DFT results

* free-standing (110) slab of polar orthorhombic (Pca21) ZrO2 with 8 cation layers, in-plane variable-cell relaxation, area A taken as cut, bare surfaces, polar axis ∥ [001]: r2SCAN+rVV10 (remark: not checked against measurements) mean bond length in cation layer 1 (counted from the surface, mean of both faces) 2.076 Å, mean bond length in cation layer 2 (counted from the surface, mean of both faces) 2.145 Å, mean bond length in cation layer 3 (counted from the surface, mean of both faces) 2.146 Å, mean bond length in cation layer 4 (counted from the surface, mean of both faces) 2.150 Å
* c-HfO2 (111) slab in vacuum (Fm-3m, 5 cation layers), at +3% biaxial strain, bare, held to its symmetry: r2SCAN+rVV10 (remark: not checked against measurements; keeps its phase only while its symmetry is held) mean bond length in cation layer 1 (counted from the surface, mean of both faces) 2.202 Å, mean bond length in cation layer 2 (counted from the surface, mean of both faces) 2.192 Å, mean bond length in cation layer 3 (counted from the surface, mean of both faces) 2.201 Å